Crystal & Space group & Case & Theory & Remark & top zone-centre optical mode [cm-1] \\
\hline
Ta2Se3 & No. 11 & +2.4% biaxial strain in the (100) plane, other dimensions held & PBEsol & without LO-TO splitting & 272 \\